compound  space group  theory  result  expt.
La3Si2  P4/mbm  r²SCAN+rVV10  density 5.63 g/cm³; energy above competing phases 10 meV/atom; cohesive energy 5.18 eV/atom; states at Fermi level 0.79 per eV per atom  density = 5.633 g/cm³ (X-ray)
CaPtZn2  Pnma  r2SCAN  density 7.99 g/cm³; energy above competing phases 2 meV/atom; cohesive energy 3.36 eV/atom; states at Fermi level 0.443 per eV per atom  -
NaCa2PrF8  I4/mmm  r²SCAN+rVV10  density 3.99 g/cm³; energy above competing phases 26 meV/atom  -
La6TbTe8  Fm-3m  r2SCAN  density 6.20 g/cm³; energy above competing phases -6 meV/atom; states at Fermi level 0.54 per eV per atom  -